First-principles data

interstitial K near the interface of HfO2/SiO2 on Si(001) (model 2), 3.2 Å into the amorphous SiO2 from interface 4, the lower (001) face of Si against SiO2, bonded to 5 O at charge +1 by HSE06 (remark: one site in one model; shallow levels aren't counted) → charge state stable for all Fermi levels in the Si band gap 1 e
P_Si at a Si dangling-bond site backed by three Si atoms near the Si(001)/Si2N2O interface, z = 1.0 Å into Si, with z = 0 at interface 2 by r2SCAN (remark: one site in one model; shallow levels aren't counted) → charge state stable for all Fermi levels in the Si band gap 0.00 e